polar orthorhombic (Pca21) ZrO2 with Ca on 3.12% of the cation sites and compensating vacancies on 1.56% of the O sites, film constrained in plane to the (001) net of the polar phase, biaxially strained by -1%, own lowest-energy orientation, alloy modeled by one Zr31CaO63 SQS | r2SCAN+rVV10 | effective number of nearest neighbors of Ca: 5.9 | average length of bonds to Ca: 2.289 Å | effective number of nearest neighbors of Zr: 6.7 | average length of bonds to Zr: 2.136 Å | effective number of nearest neighbors of O: 3.4 | average length of bonds to O: 2.137 Å
gaseous In(OH2)⁺, singlet, cation of: aquaindium | ωB97X-D3(BJ) | r(In-O): 2.467 Å
the second intermediate in the aqueous cleavage of the Si-N bond of Si(NH2)3-N(SiH3)2 (a cluster model of silicon nitride) by HF, 3 further explicit waters, etchant at 1 mol/L, associative path; at this point: adduct | B3LYP-D4/C-PCM | Si-N bond distance (bond to the leaving group): 1.750 Å | Si–F distance to the incoming group: 1.651 Å | ∠(new ligand–central atom–leaving group): 110 °
α-cristobalite SiO2(101) surface with 4.9 single silanol groups per nm², C atom (in C4H11O3Si; bonded to 3 H and C; one of 2 alike) of the adsorbed product of the step O-Si(OEt)3* + H2O → O-Si(OH)(OEt)2* + EtOH (earlier: Si(OEt)4 binds at O-H and loses OEt as EtOH), adsorption density 0.61 nm⁻² | PBEsol ΔSCF on r2SCAN+rVV10 geometries (remark: its lab check passed, but had no case like this; the product may have lower forms) | BE(C 1s) relative to E_vac of the surface prior to adsorption (single-line experimental calibration): 290.18 eV
BaPtGe3 (barium platinum germanide) (I4mm), r2SCAN-relaxed structure | r2SCAN + Boltzmann transport with a constant mean free path (remark: this method missed its lab check; a component's sign depends on the scattering that is assumed; the bands' parts of the mean Hall coefficient nearly cancel, so unequal scattering could change even its sign) | low-field Hall coefficient R0 for H ∥ a at T = 295 K: -0.060 ×10⁻¹⁰ m³/C | ordinary weak-field Hall coefficient at 295 K with the field along the c axis (negative for electron-like carriers): 4.04 ×10⁻¹⁰ m³/C | low-field ordinary Hall constant at 295 K, averaged over field directions (positive if hole-like): 1.30 ×10⁻¹⁰ m³/C
adsorbate-free Ru (0001) facet, surface Ru atom (bonded to 9 Ru, and to C of the adsorbate; level with the adsorbate-free surface's top heavy atom; one of 3 alike) beside the adsorbed product of the step Ru(dmbd)(CO)3 → Ru(dmbd)(CO)2* + CO* (dmbd = 2,3-dimethylbutadiene), adsorption density 0.99 nm⁻² | r2SCAN on r2SCAN+rVV10 geometries (remark: the product may have lower forms) | net Bader charge of the ruthenium atom in the ground state: 0.08 e | q_Bader(Ru) with the core hole (hole charge included): -0.21 e | initial-state Ru 3d5/2 CLS range over like atoms (max − min): 0.07 eV
Si2N2O (Cmc21), vacancy of N, net spin 0 μB at charge -1 and 1 μB at charge -2 | r²SCAN (remark: such energies were too low in their lab check) | vertical excitation energy from the defect level to the CBM, initial charge state -2: 1.21 eV | vertical luminescence energy for valence-band hole capture, initial defect charge -2: 4.42 eV
Al-terminated θ-CuAl2(110) / 7 atomic planes of Ta-terminated rock-salt TaN(111) / Al-terminated θ-CuAl2(110) junction, lowest layer named first, shared in-plane supercell holding 3:7:3 surface cells, peak strain 2.1%, angle between close-packed rows across the lower interface 17°, across the upper 17° | LAK + Landauer transport (remark: the same calculation in r2SCAN missed its lab check on sharp joins of pure metals; an idealized interface; may not be converged; a lower structure may exist) | AR: 3.51 fΩ m² | mean electron reflection probability: 75.6 % | conductance per area from the Landauer formula: 0.2152 ×10¹⁵ S/m²
one N atom replacing one O atom in amorphous In-Zn oxide (In:Zn atomic ratio 5:1), O site, d(In–O) = 2.09, 2.10, 2.16 Å in the defect-free cell | DD-PBE0 (remark: a learned potential made the glass; not checked against measurements, and a related check on crystals missed; one site in one model; may include the glass's own relaxation) | transition level (+1/−1) below Ec: 0.45 eV | transition level (+1/−1) above Ev: 2.09 eV
Ge vacancy near the pseudomorphic Si0.5Ge0.5/Si(001) interface, d_int = 2.1 Å in Si0.5Ge0.5 (interface #1), 1NN shell: 2 Ge, 2 Si | HSE06 (remark: one site in one model) | total spin moment in charge state -1: 1 Bohr magnetons | d_min(Si–Si) across the vacancy, q = -1: 2.73 Å | highest Hirshfeld atomic spin density, on Ge, q = -1: 0.20 Bohr magnetons
the reaction Mo(CO)6* → Mo(CO)5* + CO* on Mo(110) precovered with 11.4 O per nm², 1.75 nm² cell | rev-vdW-DF2 (remark: this method missed its lab check on clean surfaces' barriers; the layer rearranges into a higher form than its reference, and a lower one may exist; the layer has a lower arrangement that the search missed) | activation barrier relative to the adsorbed reactant: 0.54 eV
first transition state in the aqueous cleavage of the Si-Si bond of Si(OH)3-SiH3 (a cluster model of silicon) by HO2⁻ (keeping its O-O bond), 3 further explicit waters, etchant at 1 mol/L, associative path; at this point: Si-O forms | B3LYP-D4/C-PCM | Si–Si(leaving group) distance: 2.329 Å | magnitude of the imaginary wavenumber: 85 cm-1 | interatomic distance r(Si-O) for the developing bond: 2.390 Å | attack angle relative to the bond to the leaving group: 75 °
antipolar orthorhombic (Pbca) Hf0.5Zr0.5O2 with Al on 6.25% of the cation sites, Si on 3.12% of the cation sites and compensating vacancies on 1.56% of the O sites, stress-free, one quasi-random Zr15Hf14Al2SiO63 cell | LDA (remark: not checked against measurements) | min(apc, bpc, cpc): 4.963 Å | intermediate axis length of the pseudocubic unit cell: 5.002 Å | longest pseudocubic axis: 5.137 Å
elementary step CH3NH* + * → CH3* + NH* on Al-terminated RuAl(100) | RPBE//rev-vdW-DF2 | activation barrier relative to the adsorbed reactant: 2.32 eV
hydroxylated monoclinic HfO2(-111) with terminal and bridging OH densities of 2.3 and 2.3 nm⁻² respectively, band of the C-C stretch of CH3 bonded to C (mixed with the skeletal bend at Zn bonded to C and two O; one mode per cell) at the reacting site after the step O-H* + ZnEt2 → O-ZnEt* + C2H6, in-plane cell area of 1.3 nm² | r2SCAN+rVV10 (remark: not checked against measurements; the product may have lower forms) | IR band intensity per simulation cell (electric field along the surface normal): 0.0 km/mol
gallium zinc oxide (amorphous, 1 Ga per 1 Zn), Zn atom (with a share of the trapped electrons; neighbours O at 1.99 and 2.01 Å; nearest metal Ga at 2.41 Å; 2.21 Å from the defect) at an O vacancy holding one H (charge -1; as H on metal; the missing O was bonded to 2 Ga and 2 Zn; nearest metals Zn at 1.9 Å, Ga at 2.1 Å, Ga at 2.1 Å, Zn at 2.2 Å and Zn at 3.2 Å) | HSE06 on r2SCAN geometries (remark: such values missed their lab check; a learned potential made the glass; metals trap two of the electrons, and in HSE06 such forms are almost never as stable as charge +1) | ⁶⁷Zn quadrupolar coupling constant C_Q: 46.4 MHz | quadrupole asymmetry parameter η: 0.50
a (001) superlattice of perovskite SrTiO3 and BaTiO3, 3 and 1 cation planes in turn, stress-free, space group Cm | r2SCAN+rVV10 (remark: not checked against measurements; its symmetry isn't settled) | computed energy band gap: 2.38 eV
gaseous Ir(NH2)2⁺, triplet, cation of: diamidoiridium | ωB97X-D3(BJ) (remark: a ground state's spin is unsure) | Hirshfeld charge q(Ir): 0.66 e | Hirshfeld charge on each NH2 ligand: 0.17 e | Hirshfeld ρs(Ir): 1.58 | sum of Hirshfeld atomic spin populations within each NH2 ligand: 0.21
FeSi-type ruthenium monosilicide, molybdenum at an interstitial site | r2SCAN with HSE06 band edges + a hydrogenic model with r2SCAN's band mass (remark: an unsure finite-size correction; a lower state may be missing; spin-orbit coupling matters here, and is left out; less sure for a partly filled d or f shell; a level near a band edge may be too shallow; this method missed its lab check) | double donor level (+2/+1) above Ev: 0.70 eV | double donor level (+2/+1) below Ec: 0.05 eV | donor level (+1/0) above Ev: 0.73 eV | donor level (+1/0) below Ec: 0.01 eV
amorphous SrTiO3, reaction Ti-O + H2O → Ti-OH + H-O of one molecule with one Ti-O bond, at one 1.76 Å bond picked for a low transition state, with the attacked Ti bonded to 5 O, and the leaving O to 1 Ti and 2 Sr at angles of 96° and 141° to the bond, at the transition state | r2SCAN+rVV10 (remark: a learned potential made the glass; other bonds change too; the attacked bond doesn't fully break) | imaginary frequency ωi of the unstable mode in an otherwise rigid glass: 620 cm-1 | Ti(attacked)–O(leaving) distance: 1.84 Å | distance between the attacked Ti and the O of the molecule: 2.83 Å | distance between the O of the molecule and the transferred H: 1.24 Å | interatomic distance between the departing O and the migrating H: 1.20 Å
gaseous HfCl2(NEtMe), name: dichloro(ethylmethylamido)hafnium | ωB97X-D3(BJ) | zero point energy (ZPE): 3.075 eV
surface-hydroxylated α-Al2O3(0001) with bridge-bonded OH at an areal density of 15.3 nm⁻², band of the rock of CH3 bonded to C (the higher in wavenumber of 2 such; 3 modes per cell) at the reacting site after the step O-H* + Hf(MeCp)2Me(OMe) → O-Hf(MeCp)2(OMe)* + CH4, in-plane cell area of 1.4 nm² | r2SCAN+rVV10 (remark: such values missed their lab check in r2SCAN+rVV10; the product may have lower forms) | intensity-weighted centroid of the harmonic frequencies: 1036 cm-1 | harmonic frequency ω of the deuterated analog (D for H): 823 cm-1
monoclinic ZrO2 (P21/c), As on Zr's site, charge -2, spin 1/2, about C1 symmetry, nucleus: O with 3 Zr at 2.05 to 2.16 Å, 2.42 Å from the atom with the most spin | DD-PBE0 on HSE06 geometries (remark: this charge is never the stable one) | isotropic part of the ¹⁷O hyperfine tensor: -24.4 MHz | oxygen-17 anisotropic hyperfine constant b, defined by A∥ = a + 2b: -4.65 MHz | Voronoi atomic spin population ρ: 0.042 electrons
the reaction Al(CH3CH(CH3)O)(CH3)* → Al(CH3CH(CH3)O)* + CH3* on Al-terminated Al3Ti(110) | optB88-vdW//rev-vdW-DF2 (remark: this method puts whole depositions too far uphill) | energy change of the surface reaction, each species adsorbed on its own: 1.02 eV